Simulation summary

r2SCAN gives La2Al2Sn (Cmcm) an average Bader volume of La of 26.3 Å^3, an average Bader volume of Al of 24.0 Å^3 and an average Bader volume of Sn of 40.1 Å^3.
r2SCAN+U gives CuAl₂(P₂O₇)₂ (P2₁/c) an average Bader volume of Cu of 12.7 Å^3, an average Bader volume of Al of 3.2 Å^3, an average Bader volume of P of 2.7 Å^3 and an average Bader volume of O of 15.3 Å^3.
r2SCAN gives Ca₂AgTeO₆ (P1) an average Bader volume of Ag of 15.6 Å^3, an average Bader volume of Ca of 12.2 Å^3, an average Bader volume of Te of 8.7 Å^3 and an average Bader volume of O of 14.0 Å^3.
r2SCAN+rVV10 gives C13H11N3O7 (P21) an average Bader volume of C of 10.0 Å^3, an average Bader volume of H of 4.6 Å^3, an average Bader volume of O of 16.2 Å^3 and an average Bader volume of N of 8.7 Å^3.
r2SCAN+rVV10 predicts that Cs10Te4S (I4/m) has an average Bader volume of Cs of 42.8 Å^3, an average Bader volume of Te of 65.8 Å^3 and an average Bader volume of S of 46.1 Å^3.
r2SCAN predicts that Sr₃Au₃Ge₂ (Cmcm) has an average Bader volume of Sr of 20.6 Å^3, an average Bader volume of Au of 33.4 Å^3 and an average Bader volume of Ge of 27.8 Å^3.
r2SCAN predicts that Pd₁₄CuIn (Amm2) has an average Bader volume of Pd of 15.3 Å^3, an average Bader volume of Cu of 11.8 Å^3 and an average Bader volume of In of 14.1 Å^3.
r2SCAN predicts that Hf4InN (P2/m) has an average Bader volume of Hf of 18.8 Å^3, an average Bader volume of In of 25.6 Å^3 and an average Bader volume of N of 11.8 Å^3.
r2SCAN predicts that Cu₄SbP₁₀ (R3m) has an average Bader volume of Cu of 14.9 Å^3, an average Bader volume of Sb of 25.2 Å^3 and an average Bader volume of P of 18.5 Å^3.
r2SCAN gives W2Rh3Ir3 (P-6m2) an average Bader volume of W of 12.5 Å^3, an average Bader volume of Rh of 14.0 Å^3 and an average Bader volume of Ir of 15.7 Å^3.
r2SCAN predicts that Ba2Cu15Zn2 (R-3m) has an average Bader volume of Ba of 22.9 Å^3, an average Bader volume of Cu of 14.1 Å^3 and an average Bader volume of Zn of 13.3 Å^3.
r2SCAN+rVV10 gives C₆H₁₀N₄O₆ (C2/c) an average Bader volume of C of 10.4 Å^3, an average Bader volume of H of 3.9 Å^3, an average Bader volume of O of 16.3 Å^3 and an average Bader volume of N of 9.3 Å^3.
r2SCAN+rVV10 gives BaCdOTe (P6₃mc) an average Bader volume of Ba of 27.9 Å^3, an average Bader volume of Cd of 22.1 Å^3, an average Bader volume of O of 19.2 Å^3 and an average Bader volume of Te of 42.2 Å^3.
r2SCAN gives BaAu (Fm3̄m) an average Bader volume of Ba of 29.8 Å^3 and an average Bader volume of Au of 43.9 Å^3.
r2SCAN gives La₄Ag₂InAl (R3̄m) an average Bader volume of La of 25.8 Å^3, an average Bader volume of Ag of 29.8 Å^3, an average Bader volume of In of 36.2 Å^3 and an average Bader volume of Al of 33.2 Å^3.
r2SCAN predicts that Rh₂SiAs (Pmc2₁) has an average Bader volume of Rh of 16.1 Å^3, an average Bader volume of Si of 11.7 Å^3 and an average Bader volume of As of 15.0 Å^3.
r2SCAN gives Ti₂N₂F (I4/mmm) an average Bader volume of Ti of 7.4 Å^3, an average Bader volume of N of 12.4 Å^3 and an average Bader volume of F of 12.9 Å^3.
r2SCAN gives K₂PbSi₄O₁₀ (P1̄) an average Bader volume of K of 19.9 Å^3, an average Bader volume of Pb of 26.6 Å^3, an average Bader volume of Si of 2.8 Å^3 and an average Bader volume of O of 17.8 Å^3.
r2SCAN gives GaPOSe₃ (P1) an average Bader volume of Ga of 13.7 Å^3, an average Bader volume of P of 11.7 Å^3, an average Bader volume of O of 18.0 Å^3 and an average Bader volume of Se of 33.3 Å^3.
r2SCAN+U predicts that CuRuO₄ (Pnc2) has an average Bader volume of Cu of 8.2 Å^3, an average Bader volume of Ru of 9.5 Å^3 and an average Bader volume of O of 10.8 Å^3.
r2SCAN gives Rh₂TaAl (I4/mmm) an average Bader volume of Rh of 19.4 Å^3, an average Bader volume of Ta of 13.1 Å^3 and an average Bader volume of Al of 7.0 Å^3.
r2SCAN+rVV10 gives In₃Bi (P4/mmm) an average Bader volume of In of 26.2 Å^3 and an average Bader volume of Bi of 32.2 Å^3.
r2SCAN predicts that CuFeCrTe₄ (P4₁22) has an average Bader volume of Cu of 16.9 Å^3, an average Bader volume of Fe of 12.6 Å^3, an average Bader volume of Cr of 12.1 Å^3 and an average Bader volume of Te of 32.6 Å^3.
r2SCAN gives La₂MgZn₁₆ (R3m) an average Bader volume of La of 22.5 Å^3, an average Bader volume of Mg of 6.0 Å^3 and an average Bader volume of Zn of 16.5 Å^3.